First-principles data

Formula, Symmetry, Method, Average volume per atom [Å³/atom]
RbVO2F2, Amm2, r2SCAN, 15
MgTlSb, Pnma, r²SCAN+rVV10, 28